- amorphous As2Se3, reaction As-Se + HCl → As-Cl + H-Se of one molecule with one As-Se bond, at one 2.4 Å bond picked as typical, with the attacked As bonded to 3 Se, and the leaving Se to 1 Se and 1 As at an angle of 97° to the bond, in the product: r²SCAN+rVV10 (remark: a learned potential made the glass) distance from the attacked As to the leaving Se 3.12 Å, distance from the attacked As to the molecule's Cl 2.25 Å, distance from the molecule's Cl to the transferred H 3.21 Å, distance from the leaving Se to the transferred H 1.48 Å